{"compound": "C11b molybdenum disilicide", "system": "Nb_{Mo}", "method": "PBEsol", "remark": "not checked against measurements", "relaxation volume [Å^3]": 3.1, "slope of the defect formation energy versus biaxial strain in the (001) plane (tensile positive) [meV/%]": -30, "strain derivative of the defect formation energy under uniaxial tension along [100] [meV/%]": -11}
{"compound": "titanium trialuminide", "space_group": "I4/mmm", "system": "Ti_{Al}, D0_22-ordered, aluminum site at Wyckoff 2b", "method": "r²SCAN", "relaxation volume V_rel calculated with a supercell of 256 lattice sites [Å^3]": 2.5, "nearest defect atom–Ti distance [Å]": 2.77, "Bader charge of the Ti defect atom [e]": 0.70}
{"compound": "sapphire (alumina)", "system": "(Hᵢ + N_{O}) complex, minimum-energy configuration at every charge state", "method": "HSE06", "remark": "not checked against measurements", "relaxation volume in charge state +1 with the Fermi level at the valence band maximum [Å^3]": 4.7, "relaxation volume ΔV_rel of the +1 charge state, Fermi energy at the conduction band edge [Å^3]": 12.9}
{"compound": "Al₃Lu", "space_group": "Pm-3m", "system": "v_{Lu}", "method": "r²SCAN", "relaxation volume V_rel calculated with a supercell of 216 lattice sites [Å^3]": -8.8, "distance from the vacancy to the nearest Al atom [Å]": 2.85}
{"compound": "HfSiO4", "space_group": "I41/amd", "system": "vacancy of O next to a vacancy of O, in its lowest form at each charge", "method": "r²SCAN", "remark": "not checked against measurements", "relaxation volume in charge state +2 with the Fermi level at the valence band maximum [Å^3]": -0.1, "relaxation volume ΔV_rel of the +2 charge state, Fermi energy at the conduction band edge [Å^3]": 7.8, "biaxial strain coefficient of the formation energy ((001) plane, tensile strain positive) in charge state +2, Fermi energy at the valence-band maximum [meV/%]": -59, "strain derivative of the defect formation energy for uniaxial stress along [100] (tensile strain positive), charge state +2, E_F at the VBM, minimum over defect orientations [meV/%]": -88, "max ∂E_form/∂ε for [100] uniaxial stress, tension positive, maximum taken over orientations, charge state q = +2, ε_F = VBM [meV/%]": 31}
{"compound": "hexagonal lanthanum oxide", "system": "(v_{La} + Al_{La}) complex, minimum-energy configuration at every charge state", "method": "DD-r2SCAN", "remark": "not checked against measurements", "relaxation volume in charge state -3 with the Fermi level at the valence band maximum [Å^3]": -2.5, "relaxation volume ΔV_rel of the -3 charge state, Fermi energy at the conduction band edge [Å^3]": -4.0, "biaxial strain coefficient of the formation energy ((001) plane, tensile strain positive) in charge state -3, Fermi energy at the valence-band maximum [meV/%]": 139, "strain derivative of the defect formation energy for uniaxial stress along [100] (tensile strain positive), charge state -3, E_F at the VBM, minimum over defect orientations [meV/%]": 7, "max ∂E_form/∂ε for [100] uniaxial stress, tension positive, maximum taken over orientations, charge state q = -3, ε_F = VBM [meV/%]": 37}
{"compound": "HZO", "space_group": "Pc", "system": "Nᵢ, ordered phase of the alloy, minimum-energy defect configuration at each q", "method": "HSE06", "remark": "not checked against measurements", "relaxation volume in charge state -1 with the Fermi level at the valence band maximum [Å^3]": 5.0, "relaxation volume ΔV_rel of the -1 charge state, Fermi energy at the conduction band edge [Å^3]": 3.2, "biaxial strain coefficient of the formation energy ((001) plane, tensile strain positive) in charge state -1, Fermi energy at the valence-band maximum [meV/%]": -43, "first derivative of the defect formation energy with respect to tensile strain, [100] uniaxial stress, q = -1, Fermi level pinned at the top of the valence band [meV/%]": -2}
{"compound": "4H-SiC", "space_group": "P63mc", "system": "interstitial Zr, in the lowest form on its migration path", "method": "r²SCAN", "remark": "not checked against measurements", "relaxation volume in charge state 0 [Å^3]": 23.2}